{"formula": "Co6ZrNiGe5", "sg": "P-6m2, #187", "xc": "PBEsol", "remark": "doubtful", "D(E) averaged from about 0.4 eV below to about 0.4 eV above E_F [states/eV per atom]": 1.017, "spin polarization around the Fermi energy [%]": -11.59}
{"formula": "La11Ni4In9", "sg": "Cmmm", "xc": "r2SCAN+SOC", "D(E) averaged from about 0.4 eV below to about 0.4 eV above E_F [states/eV per atom]": 0.641}
{"formula": "SnGeSb4Te8", "sg": "P2/m, #10", "xc": "r²SCAN", "D(E) averaged from about 0.4 eV below to about 0.4 eV above E_F [states/eV per atom]": 0.387}
{"formula": "Ta4WZr2C7", "sg": "Cm, #8", "xc": "WC", "D(E) averaged from about 0.4 eV below to about 0.4 eV above E_F [states/eV per atom]": 0.288}